Computed values

* Mn2ZnN [Cmcm]: r²SCAN zz component of the Zn electric-field-gradient tensor in its principal axis system 4.89 ×10²¹ V/m², zinc electric field gradient (EFG) asymmetry parameter 0.22, Zn quadrupolar coupling magnitude 14.4 MHz, frequency of the uppermost Zn NQR line 4.29 MHz, zz component of the N electric-field-gradient tensor in its principal axis system -0.74 ×10²¹ V/m², nitrogen electric field gradient (EFG) asymmetry parameter 0.38
* TlCu2RuCl8 [P-1]: r2SCAN+U+rVV10 zz component of the Tl electric-field-gradient tensor in its principal axis system -10.8 ×10²¹ V/m², thallium electric field gradient (EFG) asymmetry parameter 0.26, zz component of the Cu electric-field-gradient tensor in its principal axis system -5.74 ×10²¹ V/m², copper electric field gradient (EFG) asymmetry parameter 0.32, Cu quadrupolar coupling magnitude 30.6 MHz, frequency of the uppermost Cu NQR line 15.5 MHz
* ErMo6Se8 [R-3]: r²SCAN zz component of the Mo electric-field-gradient tensor in its principal axis system 3.26 ×10²¹ V/m², molybdenum electric field gradient (EFG) asymmetry parameter 0.93, Mo quadrupolar coupling magnitude 1.73 MHz, frequency of the uppermost Mo NQR line 0.464 MHz
* Na3CrH7 [Cm]: r²SCAN zz component of the Cr electric-field-gradient tensor in its principal axis system 3.43 ×10²¹ V/m², chromium electric field gradient (EFG) asymmetry parameter 0.04, Cr quadrupolar coupling magnitude 12.4 MHz, frequency of the uppermost Cr NQR line 6.22 MHz
* Ti4MnCo5 [P4/mmm]: r²SCAN zz component of the Mn electric-field-gradient tensor in its principal axis system 0.87 ×10²¹ V/m², manganese electric field gradient (EFG) asymmetry parameter 0.00, Mn quadrupolar coupling magnitude 6.94 MHz, frequency of the uppermost Mn NQR line 2.08 MHz
* ZrNiAl-type ErAgSn: r²SCAN zz component of the Ag electric-field-gradient tensor in its principal axis system -0.86 ×10²¹ V/m², silver electric field gradient (EFG) asymmetry parameter 0.08
* ScMg3Cu8 [P3m1]: r²SCAN zz component of the Sc electric-field-gradient tensor in its principal axis system -0.94 ×10²¹ V/m², scandium electric field gradient (EFG) asymmetry parameter 0.00, Sc quadrupolar coupling magnitude 4.99 MHz, frequency of the uppermost Sc NQR line 1.07 MHz
* CsDyZnS3 [Cmcm]: r2SCAN+rVV10 zz component of the Cs electric-field-gradient tensor in its principal axis system 6.78 ×10²¹ V/m², cesium electric field gradient (EFG) asymmetry parameter 0.45, Cs quadrupolar coupling magnitude 0.562 MHz, frequency of the uppermost Cs NQR line 0.118 MHz, zz component of the Zn electric-field-gradient tensor in its principal axis system -4.69 ×10²¹ V/m², zinc electric field gradient (EFG) asymmetry parameter 0.05